Within r2SCAN, LaAl5 (Cmcm) is found to have a net magnetic moment of 0.0 μB/atom.
Within r²SCAN+rVV10, the (10-1) facet of Sc3AsTe (P21/m, #11) is found to have a work function of 3.3 eV.
Within r2SCAN, lead metaniobate (C2/c, #15) is found to have a computed band gap of 3.2 eV.
Within r2SCAN, PbTe2 (I4/mcm) is found to have a volume of 34 Å³/atom.